{"formula": "PrLuO3", "sg": "Pnma, No. 62", "xc": "r2SCAN+rVV10", "volume [Å³/atom]": 14.4}
{"formula": "BeB2 (beryllium diboride)", "sg": "Cmcm, No. 63", "observed": "BeB2 (phase not stated): density = 2.42 g/cm³ (pycnometry)", "xc": "r2SCAN", "density [g/cm³]": 2.21, "energy above competing phases [meV/atom]": -37, "cohesive energy [eV/atom]": 5.50, "states at Fermi level [per eV per atom]": 0.08}
{"formula": "Cu3TaTe2Se2", "sg": "Cmm2, No. 35", "xc": "derived from AMSET without the carriers' screening of phonons (r2SCAN's bands fitted to HSE06's, with spin-orbit coupling), and from the phonons' Boltzmann equation (r2SCAN+rVV10)", "peak figure of merit with holes at 600 K for the lattice scaled from 300 K": 0.48}
{"formula": "CaRh2Ge2", "sg": "I4/mmm, No. 139", "xc": "r2SCAN", "density [g/cm³]": 7.27, "energy above competing phases [meV/atom]": -108, "cohesive energy [eV/atom]": 5.00, "states at Fermi level [per eV per atom]": 0.28}
{"formula": "Hg5Ga2Te8", "sg": "I-4m2", "xc": "r2SCAN+rVV10", "volume [Å³/atom]": 33.1}
{"formula": "MgMnTiS4", "sg": "Imma, No. 74", "xc": "time-dependent r2SCAN", "main peak of electron energy loss by TDDFT [eV]": 19.9}
{"formula": "CsAsCl4", "sg": "P2_1/c, No. 14", "xc": "HSE06", "calculated least direct gap [eV]": 4.51}
{"formula": "MgIn5S8", "sg": "F-43m, No. 216", "xc": "r2SCAN", "spin polarisation of the current, negative for the minority spin [%]": 0.00, "lowest plasma frequency of any direction [eV]": 2.81, "highest plasma frequency of any direction [eV]": 2.81, "resistivity times mean free path [10⁻¹⁶ Ω m²]": 37.5, "resistivity times mean free path, along the best axis [10⁻¹⁶ Ω m²]": 37.5, "resistivity times mean free path, along the worst axis [10⁻¹⁶ Ω m²]": 37.5}
{"formula": "Fe4CoGe", "sg": "P4/mmm, No. 123", "xc": "r2SCAN", "formation energy [eV/atom]": -0.02}
{"formula": "(111) Li4Ca3Ge2N6 surface", "sg": "C2/m, No. 12", "xc": "r2SCAN", "surface energy [J/m2]": 1.12}
{"formula": "Sr2As2O7", "sg": "C2/m", "xc": "TASK", "calculated excess of the least direct gap over the band gap in TASK [eV]": 0.07}
{"formula": "cubic perovskite BaSiO3", "sg": "Pm-3m", "xc": "r2SCAN", "volume [Å³/atom]": 10.9}